Simulation summary

formula	space group	case	method	remark	result
rhombohedral Ir₂RhAl₄	R-3m, No. 166	-	N12	-	D(E) averaged from about 0.2 eV below to about 0.2 eV above E_F 0.424 states/eV per atom
Nb7Ti	I4/mmm	-	HSE06	without LO-TO splitting	maximum zone-center phonon frequency (no LO-TO splitting) 221 cm-1
tetragonal ordered Hf₁.₅Ti₁.₅Ru₂Ir	P4/mmm, No. 123	-	SevenNet-l3i5 (machine-learned potential)	-	formation energy per atom -0.81 eV per atom
rhombohedral ordered Mo₁.₅W₁.₅Si	R32, No. 155	-	r2SCAN	-	length of lattice vector a 6.928 Å; c lattice constant 8.484 Å; volumetric mass density 12.65 g cm⁻³; average nearest-neighbour interatomic distance 2.520 Å; shortest bond length from W to its first coordination sphere 2.449 Å; maximum distance from W to its first-shell neighbors 3.009 Å
monoclinic Ba₃Ag₂Sb₄	C2/m, No. 12	+4.5% shear deformation between [001] and [010]	HSE06	-	computed band gap E_g 0.00 eV
trigonal MgCdZn₄Te₆	P3m1, No. 156	-	r2SCAN	-	effective mass of electrons 0.12 m_e
perovskite-type NdRh₃B	-	-	WC	doubtful	D(E) averaged from about 0.2 eV below to about 0.2 eV above E_F 3.690 states/eV per atom; spin polarisation near the Fermi level 88.50 %
TiCo6Al6	Immm	-	PBEsol+DMFT	-	largest long-lived d-shell local moment in the paramagnetic state 0.424 Bohr magnetons; largest instantaneous d-shell moment m_inst 1.682 Bohr magnetons; m*/m_band 1.567